[HISS] (100)-oriented layered antiperovskite Na4OI2 surface, 11.6 Å slab: calculated band-gap energy = 3.9 eV
[DFT-PBEsol] orthorhombic TlTaSe3 (Pnma): mean atomic volume = 25 Å^3/atom
[DFT-HSE06] (10-10)-oriented hexagonal TaCrGe surface (P-62m), 5.8 Å slab: calculated band-gap energy = 0.0 eV
[optB88-vdW] C15 TaV2 (Fd-3m): electronic DOS in a window of about ±0.4 eV centered on the Fermi energy = 1.331 states/eV per atom
[PET-MAD-S 1.6 (machine-learned potential)] monoclinic Ca2AlF8 (C2/m): mean atomic volume = 13 Å^3/atom
[DFT-r2SCAN] cubic Ba3RaF8 (Pm-3m): CBM effective mass = 0.50 m0
[DFT (LDA)] tetragonal MgLu2Ge2 (P4/mbm) (remark: doubtful: it includes the strain energy of another functional's geometry): formation energy = -0.8 eV atom⁻¹
[DFT-r2SCAN] trigonal Cu2In3 (P-3m1): electronic DOS in a window of about ±0.4 eV centered on the Fermi energy = 0.332 states/eV per atom
[SevenNet-0 (machine-learned potential)] hexagonal PtAg5 (P-6m2), Cu_Ag defect (site 2 of 3), sublattice concentration 1/20: substitution energy = 0.3 eV
[r²SCAN+rVV10] monoclinic WMo4S8Se2 (Cm), P_S defect (site 4 of 8), sublattice concentration 1/24: substitution energy = 1.8 eV
[DD-r²SCANH] orthorhombic SbAsS3 (Pnma), Bi_Sb defect, sublattice concentration 1/8 (remark: doubtful: the cells may differ in a second way, such as a distortion that only some of them made, so their differences needn't come from the stated change): calculated maximum gap around the Fermi energy = 1.881 eV, calculated HOMO-LUMO energy gap ΔEHL = 1.881 eV; vs experimental value: SbAsS3 (amorphous): optical gap = 1.87 eV (film, 298 K, indirect allowed Tauc fit, after 532 nm laser illumination, optical transmission)
[HISS] (110)-oriented monoclinic AuAlS2 surface (P2/c), 15.7 Å slab: E_vac − E_CBM = 5.1 eV
[r²SCAN+SOC] rhombohedral CsICl6 (R-3m): CBM effective mass = 1.13 m0
[r²SCAN+SOC] trigonal Mg6Ag2Ga (P-3m1), neutral Ga_Ag defect, 36 atoms per supercell: electronic DOS in a window of about ±0.4 eV centered on the Fermi energy = 0.290 states/eV per atom
[r²SCAN+SOC] tetragonal LaY14Zr (P4/mmm), neutral Zr_i defect, 32 atoms per supercell: electronic DOS in a window of about ±0.4 eV centered on the Fermi energy = 1.414 states/eV per atom
[r²SCAN+D3(BJ)] monoclinic CuAs7PS7Br (P21/c), Te_Br defect, sublattice concentration 1/4: unit-cell parameter a = 9.682 Å, length of lattice vector b = 13.38 Å, c = 13.59 Å, mean distance between the dopant and the closest atom = 2.566 Å, atomic volume change ΔΩ/Ω0 = -0.362 %
[optB88-vdW] orthorhombic VMo2TaS8 (Pmm2), Bi_Mo defect (site 2 of 2), sublattice concentration 1/4 (remark: doubtful: it includes the strain energy of another functional's geometry): substitution energy = 5.0 eV
[HSE06+D3(BJ)] 2H-VSe2, two-dimensional crystal, 2-layer stack: ionization potential = 6.0 eV
[r²SCAN+SOC] (110)-oriented orthorhombic YPtGa4 surface (Cmcm), 12.2 Å slab: work function Φ = 3.8 eV
[DFT-HSE06] Ba2Au3Ga4Ge (C222), Si substituting for Ga (site 2 of 3), 1 in 12 (remark: doubtful: it includes the strain energy of another functional's geometry): substitution energy = 0.4 eV
[DFT-HSE06] rhombohedral Ca4Ag2ZnGa (R-3m), Au_Ag defect, sublattice concentration 1/8: substitution energy = -0.9 eV
[DFT-HSE06] (10-10)-oriented hexagonal Ca3MnGa3Ge2 surface (P-62m), 6.0 Å slab: work function Φ = 3.3 eV
[DFT-PBEsol] trigonal Ti5NbC3N3 (P3m1), P_N defect (site 3 of 3), sublattice concentration 1/12: electronic DOS in a window of about ±0.4 eV centered on the Fermi energy = 0.340 states/eV per atom
[DFT-HSE06] Ba2Cu4Zn5 (C2/m), (001) surface, 6.2 Å film (remark: doubtful: it includes the strain energy of another functional's geometry): surface formation energy = 0.6 J/m^2